Task: estimate the r2SCAN meta-GGA result for FeGe2 (#140).
Answer: plasma frequency 2.20 eV, rms Fermi velocity 4.27 ×10⁵ m/s, resistivity times mean free path 47.0 ×10⁻¹⁶ Ω m², lowest plasma frequency 2.13 eV, highest plasma frequency 2.23 eV and resistivity times mean free path along best axis 46.2 ×10⁻¹⁶ Ω m²

Q: What does r2SCAN meta-GGA give for Yb3Pt4 (#148)?
A: The plasma frequency is 1.24 eV, the rms Fermi velocity is 0.68 ×10⁵ m/s, the resistivity times mean free path is 31.5 ×10⁻¹⁶ Ω m², the lowest plasma frequency is 1.11 eV, the highest plasma frequency is 1.48 eV and the resistivity times mean free path along best axis is 25.6 ×10⁻¹⁶ Ω m².

Task: estimate the r2SCAN meta-GGA result for ScAl3 (#194).
Answer: plasma frequency 4.35 eV, rms Fermi velocity 7.22 ×10⁵ m/s, resistivity times mean free path 20.5 ×10⁻¹⁶ Ω m², lowest plasma frequency 4.07 eV, highest plasma frequency 4.86 eV and resistivity times mean free path along best axis 17.0 ×10⁻¹⁶ Ω m²

Task: estimate the r2SCAN meta-GGA result for FeNiB2 (Amm2).
Answer: plasma frequency 2.91 eV, rms Fermi velocity 3.05 ×10⁵ m/s, resistivity times mean free path 18.9 ×10⁻¹⁶ Ω m², lowest plasma frequency 2.53 eV, highest plasma frequency 3.43 eV and resistivity times mean free path along best axis 14.2 ×10⁻¹⁶ Ω m²

Task: estimate the r2SCAN meta-GGA result for LaRu2AlC (#63).
Answer: plasma frequency 3.47 eV, rms Fermi velocity 3.13 ×10⁵ m/s, resistivity times mean free path 13.4 ×10⁻¹⁶ Ω m², lowest plasma frequency 2.39 eV, highest plasma frequency 4.32 eV and resistivity times mean free path along best axis 8.67 ×10⁻¹⁶ Ω m²

Q: What does r2SCAN meta-GGA give for Ni3Ir (#25)?
A: The plasma frequency is 5.32 eV, the rms Fermi velocity is 2.92 ×10⁵ m/s, the resistivity times mean free path is 6.55 ×10⁻¹⁶ Ω m², the lowest plasma frequency is 4.55 eV, the highest plasma frequency is 6.21 eV and the resistivity times mean free path along best axis is 5.11 ×10⁻¹⁶ Ω m².

Q: What does r2SCAN meta-GGA give for Sc4SnC2Sb (#187)?
A: The plasma frequency is 4.52 eV, the rms Fermi velocity is 5.77 ×10⁵ m/s, the resistivity times mean free path is 18.5 ×10⁻¹⁶ Ω m², the lowest plasma frequency is 0.81 eV, the highest plasma frequency is 5.50 eV and the resistivity times mean free path along best axis is 12.7 ×10⁻¹⁶ Ω m².

Task: estimate the r2SCAN meta-GGA result for Rb4Au7Sn2 (#166).
Answer: plasma frequency 2.43 eV, rms Fermi velocity 5.23 ×10⁵ m/s, resistivity times mean free path 46.3 ×10⁻¹⁶ Ω m², lowest plasma frequency 2.12 eV, highest plasma frequency 2.94 eV and resistivity times mean free path along best axis 33.6 ×10⁻¹⁶ Ω m²

Task: estimate the r2SCAN meta-GGA result for ordered Ta0.75Nb0.25Mn (#47).
Answer: plasma frequency 4.77 eV, rms Fermi velocity 7.29 ×10⁵ m/s, resistivity times mean free path 15.9 ×10⁻¹⁶ Ω m², lowest plasma frequency 4.74 eV, highest plasma frequency 4.80 eV and resistivity times mean free path along best axis 15.8 ×10⁻¹⁶ Ω m²

Q: What does r2SCAN meta-GGA give for V4MoSn (#123)?
A: The plasma frequency is 2.55 eV, the rms Fermi velocity is 2.43 ×10⁵ m/s, the resistivity times mean free path is 20.7 ×10⁻¹⁶ Ω m², the lowest plasma frequency is 1.50 eV, the highest plasma frequency is 2.94 eV and the resistivity times mean free path along best axis is 15.9 ×10⁻¹⁶ Ω m².

Task: estimate the r2SCAN meta-GGA result for MnPd2 (#62).
Answer: plasma frequency 3.76 eV, rms Fermi velocity 6.45 ×10⁵ m/s, resistivity times mean free path 23.6 ×10⁻¹⁶ Ω m², lowest plasma frequency 3.17 eV, highest plasma frequency 4.49 eV and resistivity times mean free path along best axis 16.5 ×10⁻¹⁶ Ω m²

Q: What does r2SCAN meta-GGA give for SrAg2Al2 (#139)?
A: The plasma frequency is 5.62 eV, the rms Fermi velocity is 7.55 ×10⁵ m/s, the resistivity times mean free path is 12.6 ×10⁻¹⁶ Ω m², the lowest plasma frequency is 5.34 eV, the highest plasma frequency is 6.16 eV and the resistivity times mean free path along best axis is 11.5 ×10⁻¹⁶ Ω m².